TaVN2 [P-6, hexagonal] was studied in DFT (LDA), where its electronic DOS in a window of about ±0.4 eV centered on the Fermi energy equals 0.239 states/eV per atom.
Within DFT (PBEsol), LiGaS2 [P-3m1, trigonal] is found to have a θD^el of 409.8 K.
YNbO4 [P21, monoclinic] was studied in vdW-DF-C09, where its hole effective mass (harmonic mean over directions) equals 1.723 m_0.
Within DFT (PBE), the (11-20) surface plane of RuNiAl6 [P-6m2, hexagonal] (10.4 Å film) (remark: doubtful: it includes the strain energy of another functional's geometry) is found to have a surface energy of 1.1 J m⁻².
The (10-11) surface plane of sapphire (Al2O3) (4.0 Å film) was studied in DFT (PBE), where its average nearest-neighbour interatomic distance equals 1.734 Å, its film thickness measured between the outermost atomic centers equals 3.955 Å and its shortest interatomic distance equals 1.689 Å.
Within HSE06@PBE, the (010) surface plane of Ta2O5 [Cmmm, orthorhombic] (6.5 Å film) is found to have a computed electronic band gap of 3.8 eV. In experiments on bulk Ta2O5 (phase not stated), the band gap is 3.9 eV.
Within DFT (r2SCAN), Sn2PbCdSeTe3 [Pmmm, orthorhombic] (remark: doubtful: it includes the strain energy of another functional's geometry) is found to have a Pb3CdSeTe3–Sn3CdSeTe3 mixing energy (Pmmm endmembers as reference) of -2.686 meV per atom.
A nanosheet of ordered ZrSTe0.5Se0.5 was studied in PW91, where its E_vac − E_VBM equals 5.3 eV.
Within DFT (PBE), the (100) surface of TiNbO4 [P-421m] (4.7 Å film) is found to have a surface energy of 0.8 J m⁻².
Within DFT (PBE), the Cl_B defect in LiB2C4 [Cmmm, orthorhombic] (1 in 8) is found to have an electronic DOS in a window of about ±0.4 eV centered on the Fermi energy of 0.067 states/eV per atom.
The (100) surface plane of VReSi4 [C2/m, monoclinic] (7.7 Å film) was studied in DFT (r2SCAN), where its E_vac − EF equals 4.5 eV.
Within WC, the (11-20) surface plane of ordered AlP0.5As0.5 [R3m, rhombohedral] (7.9 Å film) is found to have a computed electronic band gap of 1.2 eV.
The (11-20) surface plane of anti-CdI2-type Ti2O [P-3m1, trigonal] (7.4 Å film) was studied in DFT (PBE) (remark: doubtful: it includes the strain energy of another functional's geometry), where its surface energy equals 2.1 J m⁻².
The neutral V_Cl defect (site 1 of 3) in Na6Cl5Br [C2/m, monoclinic] (36-atom cell) was studied in DFT (PBEsol), where its M_tot per cell equals 1 μB and its largest local magnetic moment (spin contribution) equals 0.020 μB.
Within DFT (PBEsol), the Sn_Sb defect in Al3As2Sb [P3m1, trigonal] (1 in 4) is found to have an a-axis length of 4.104 Å, a length of lattice vector c of 10.25 Å, an average of the 4 shortest interatomic distances from the doping site of 2.615 Å and a volumetric strain based on volume per atom of -0.226 %.
SnO2 [P3221, trigonal] was studied in DFT (LDA), where its formation energy equals -1.6 eV per atom. Experiment gives SnO2 (rutile, P42/mnm) a formation enthalpy of -138.8 kcal/mol.